At the r2SCAN+rVV10 level, F-covered Rh(100) at a coverage of 27.9 F atoms/nm², starting from the clean surface (1.15 nm² slab cell) (remark: a rebuilt layer, which a real surface needn't reach; its electronic state is in doubt; r2SCAN+rVV10's magnetism here may be an artefact; this method missed its lab check on level shifts) shows an E_vac − EF of 6.69 eV and a ΔΦ relative to the unmodified surface of 1.49 eV. At the DFT-r2SCAN level, an O atom (bonded to 3 Ga; to 2 Ga and 1 Zn without the defect; 2.40 Å from the defect) at an O vacancy (charge +2; the missing O was bonded to 2 Ga and 1 Zn; nearest metals Ga at 1.9 Å, Ga at 2.0 Å, Zn at 2.0 Å, Zn at 3.2 Å and Ga at 3.3 Å) in amorphous Ga-Zn oxide (Ga:Zn = 2:1) (remark: not checked against measurements; a learned potential made the glass; includes a lasting rearrangement of the glass; without the cell's charged background, about 0.2 eV higher per unit of positive charge; with the core hole its sign may differ) shows an initial-state oxygen 1s core-electron binding energy minus its mean value in the film without defects of 0.46 eV and an initial-state O 1s core-level binding energy shift relative to the same atom in the defect-free structure of 0.35 eV. According to rev-vdW-DF2//r2SCAN+rVV10, the reaction HF(g) → F(surface) + 1/2 H2(g) on F-covered ZrN(100) at a coverage of 19.1 F atoms/nm², starting from the clean surface (0.84 nm² slab cell) (remark: not checked against measurements; a rebuilt layer, which a real surface needn't reach; the slab may be too thin) has an average reaction energy from zero to this coverage of -1.48 eV. At the ωB97M-V/SMD//B3LYP-D4 level, the second transition state in the aqueous oxidation of the Si-H bond of Si(OSiH3)(SiH3)2-H (a cluster model of silicon's native oxide) by peracetic acid with HF (3 further explicit waters, etchant at 1 mol/L, its parts already together, multistep oxidation; at this point: H-O forms, Si-H breaks, O-O breaks and 3 H transfers) shows a Si-H Wiberg bond order (bond to the leaving group) of 0.62, an intrinsic atomic orbital (IAO) charge on the Si center of 0.78 e and a q_IAO(leaving H) of -0.19 e. At the DFT-PBEsol level, polar o-HfO2 with 12.5% of the cations replaced by Ti ((001) film with εxx = εyy = -2% in the film plane, one Hf28Ti4O64 SQS supercell, homogeneous reversal via space group Pbcm, O atoms traversing the cation planes) (remark: the same calculation in r2SCAN+rVV10 missed its lab check; real films switch at far lower fields) shows an Ec,int from the path's maximum slope, forward direction of 16.1 MV/cm and an Ec,int from the path's maximum slope, backward direction of 15.5 MV/cm. At the ωB97M-V/SMD//B3LYP-D4 level, the second transition state in the aqueous cleavage of the Si-O bond of SiF3-OAl(OH)3⁻ (a cluster model of a silicate of Al) by F⁻ (3 further explicit waters, etchant at 1 mol/L, associative path; at this point: Si-O forms) (remark: continuum solvation is poor at so high a charge) shows a Si-O Wiberg bond order (bond to the leaving group) of 0.70, an intrinsic atomic orbital (IAO) charge on the Si center of 2.00 e, a q_IAO(leaving O) of -1.07 e and a Wiberg bond index of the forming Si–O bond of 0.11. At the LAK with a full core hole on r2SCAN geometries level, an O atom (of a hydroxyl; neighbours In at 2.15 Å (which has 6 O), In at 2.17 Å (5 O), In at 2.40 Å (6 O); H at 0.994 Å; 0.99 Å from the defect) at interstitial H (charge +1; as a hydroxyl; nearest metals In at 2.6 Å, Ga at 2.6 Å, In at 2.7 Å, In at 3.1 Å and In at 3.2 Å) in In-Ga-Zn oxide (amorphous, 2:1:3 metal atomic ratio) (remark: such values missed their lab check; a learned potential made the glass; includes a lasting rearrangement of the glass) shows an O K-edge XANES onset shift (same atom, with defect minus without) of 2.09 eV and a defect-induced shift of the same atom's O K-edge absorption centroid of 1.20 eV. At the optB88-vdW//rev-vdW-DF2 level, the reaction Ir(MeCp)(chd)* → Ir(chd)* + (MeCp)* on Ir(211) precovered with 5.5 H per nm² (1.82 nm² cell, chd: 1,3-cyclohexadiene) (remark: the same calculation in rev-vdW-DF2 missed its lab check on clean surfaces' barriers; it binds differently on the clean surface) shows a ΔETS relative to the clean surface (gas-phase reference for both) of 0.69 eV. At the optB88-vdW//rev-vdW-DF2 level, the elementary step HCOOH* → HCO* + OH* over Ru(10-15) in the presence of 5.9 preadsorbed C2H5 species per nm² (slab cell with a surface area of 1.35 nm²) (remark: the same calculation in rev-vdW-DF2 missed its lab check on clean surfaces' barriers; the layer has a lower arrangement that the search missed; the barrier may be too high, as the path starts above the reactants' lowest state; the layer rearranges into a higher form than its reference, and a lower one may exist; the search may have missed a lower arrangement of the layer) shows a ΔETS relative to the clean surface (gas-phase reference for both) of 0.97 eV. According to RPBE//rev-vdW-DF2, the reaction Cu(hfac)2(g) + 4 Al(CH3)2Cl(g) → CuAl(s) + 2 Al(hfac)Cl2(g) + Al(CH3)3(g) + 5 CH3(g) (hfac: hexafluoroacetylacetonate) (remark: this method missed its lab check, putting depositions too far uphill) has a reaction energy from total electronic energies of 4.30 eV, a free energy of reaction, ΔGr, at 200 °C and a partial pressure of 1 bar for each gas of 2.26 eV, a free energy of reaction, ΔGr, at 300 °C and a partial pressure of 1 bar for each gas of 1.92 eV and a free energy of reaction, ΔGr, at 400 °C and a partial pressure of 1 bar for each gas of 1.59 eV. At the optB88-vdW//rev-vdW-DF2 level, the fragmentation of surface-bound Al(CH3)3 into surface-bound Al(CH3)2 and CH3 on CoAl(110) with Al/Co termination and a pre-existing Co adlayer of 17.6 atoms nm⁻² (slab cell with a surface area of 0.91 nm²) (remark: the same calculation in rev-vdW-DF2 missed its lab check on clean surfaces' barriers; no saddle, as the path falls straight to the products; a reactant or product has no intact minimum; DFT didn't follow the whole path; further bonds break past the saddle) shows an apparent barrier along the proposed path, referenced to the gas-phase reactant of -0.90 eV. At the r2SCAN+rVV10 level, the reaction H2(g) → H* + H* (dissociative adsorption) at the two atoms of one dimer (bare As and bare As) on clean AlAs(001)-c(4×4)β (the dimer is the middle one of its block, 1.28 nm² cell) shows a ZPE contribution to the surface reaction barrier Ea, referenced to the adsorbed reactant of -0.02 eV, a zero-point vibrational contribution to the energy of the activated complex, relative to the separated reactants of 0.02 eV and a zero-point vibrational energy (ZPVE) correction to the adsorption energy of the reactant before it reacts of 0.04 eV. According to DD-PBE0 on HSE06 geometries, the O_N–Si_N complex in β-N4Si3 (charge -1, spin 1/2, on the N site with 3 Si at a mean 1.74 Å and the N site with 3 Si at a mean 1.74 Å, about C1 symmetry, nucleus: Si with 3 Si at 2.17 to 2.19 Å, part of the defect, 2.54 Å from the atom with the most spin) (remark: the isotropic part lacks core polarization) has an isotropic hyperfine interaction with the ²⁹Si nucleus of -141 MHz and an axial component b of the ²⁹Si hyperfine tensor (A∥ = a + 2b) of 8.92 MHz. According to ωB97X-D3(BJ), the gas-phase reaction Hf(CH3O)3Cp + Si(NH2)4 → Hf(CH3O)3(NH2) + Si(NH2)3(cyclo[CHCHCHCHCH]) (second reactant: a molecular model of an amino group; surface modeled: silicon nitride) has a 298 K reaction entropy at 1 bar of 58.9 J/(mol K). According to r2SCAN on r2SCAN+rVV10 geometries, reacted hexafluoroacetylacetone (enol) (split into C5HF6O2 (on Zn) and H (on O)) on wurtzite ZnO(10-10) face after fluorination to 11.9 F atoms per nm² (surface coverage 0.75 nm⁻²) (remark: the surface is metastable, as it has a lower form; other products may be lower) has a vacuum-level shift upon adsorption (vs. the adsorbate-free surface) of -0.34 eV. According to DFT-r2SCAN, a single interstitial Rh atom in a-ZnSnO3 (charge q = +3, EF − E_VBM = Eg/2, mean of the per-cell minimum-energy sites) (remark: not checked against measurements; a learned potential made the glass) has a heat of solution relative to bulk Rh of -0.52 eV and a solution energy referenced to the isolated Rh atom of -5.92 eV.